First-principles data

| formula | space group | functional | remark | result |
|---|---|---|---|---|
| AlPt3Ti | C2/c | DFT (r2SCAN) | - | unscreened plasma energy of free electrons 3.68 eV; least unscreened plasma energy over polarisations 2.35 eV; lowest plasmon 13.33 eV; sunlight absorbed by an opaque piece 44 %; daylight through a 10 nm film 21 %; width of hyperbolic range 0.00 eV |
| NaCa2NpO6 | R3 | r2SCAN shifted to the HSE06 gap | - | refractive index at long wavelengths 1.95; electronic permittivity 3.80; refractive index at 589 nm 2.01; birefringence at long wavelengths 0.027; birefringence at 589 nm 0.029; Abbe number 21 |
| AlZnAuNb | Pmmm | DFT (r2SCAN) | - | calculated band gap 0.00 eV |
| ErPS | Pnma | DFT (r2SCAN) | 4f levels left out | energy above hull 0.0 meV/atom; density 6.60 g/cm³ |